First-principles data

According to HSE06, substitutional As on the Ga site near the interface of Al2O3 on In0.5Ga0.5As(110) (interface 2 (lower In0.5Ga0.5As (110) vs Al2O3), 9.1 Å into In0.5Ga0.5As, site with 4 As bonds) (remark: one site in one model; one charge is only metastable; this method missed its lab check) has a (+1/0) charge transition level above the VBM of In0.5Ga0.5As of 0.53 eV, a depth of the (+1/0) level below the In0.5Ga0.5As conduction band minimum of -0.01 eV, a thermodynamic charge-state transition energy (+1/0) measured from the valence band top of amorphous Al2O3 of 3.90 eV and an E_CBM(a-Al2O3) − ε(+1/0) of 1.54 eV.